Computed values

SrAgCrTe3 [P21/m]; r2SCAN+rVV10; Neel temperature 123 K; mean field temperature 329 K; Curie Weiss temperature 304 K; magnon bandwidth 90 meV; fastest magnon speed 5.9 km/s; slowest magnon speed 1.4 km/s
Ni2ZnSi [Fm-3m]; r²SCAN; energy of formation -0.4 eV per atom
magnesium tetraboride [Pnma]; r²SCAN; elastic constant (C44) 120 GPa; elastic constant (C55) 194 GPa; elastic constant (C66) 103 GPa
Ba3PbV4O14 [P-1]; r2SCAN shifted to the HSE06 gap; refractive index at 589 nm (at 40° from c) 2.01; refractive index at 589 nm (at 39° from b) 2.05; refractive index at 589 nm (at 51° from c) 2.09
C20H14N6PdS4 [P-1]; r2SCAN+rVV10; gap slope with pressure 95.6 meV/GPa; computed gap slope with log volume -1.22 eV; computed least direct gap slope with log volume -1.46 eV; hydrostatic bulk modulus 12.8 GPa
FeGeSe [P21/c]; r²SCAN; energy above hull 215 meV/atom; cohesive energy 3.75 eV/atom; density 7.44 g/cm³
Bi3V16O32 [P1]; r2SCAN+U; shear modulus 64.5 GPa; Young's modulus 169 GPa; Poisson ratio 0.31; density 5.57 g/cm³; hydrostatic bulk modulus 150 GPa; universal anisotropy index 1.2
Ba7Ag(BO3)6 [P-1]; r²SCAN; net moment 0.0 μB per atom
Cr3Fe3SiAs2 [P-62m]; r²SCAN; elastic constant (C11) 229 GPa; elastic constant (C12) 76.6 GPa; elastic constant (C13) 86.7 GPa; elastic constant (C33) 148 GPa; elastic constant (C44) 86.3 GPa
C4H8GeO8 [P21/c]; r2SCAN+rVV10; shear modulus 15.0 GPa; Young's modulus 37.5 GPa; Poisson ratio 0.25; density 2.38 g/cm³; hydrostatic bulk modulus 23.3 GPa; universal anisotropy index 1.1
Ti6CP2 [C2/m]; r²SCAN; nearest neighbours (Ti–C) 2.10 Å; nearest neighbours (Ti–P) 2.49 Å
LiV2O6H [C2/c]; r2SCAN shifted to the HSE06 gap; refractive index at 589 nm (nearly perpendicular to the ab plane) 2.00; refractive index at 589 nm (along b) 2.12; refractive index at 589 nm (at 4° from a) 2.13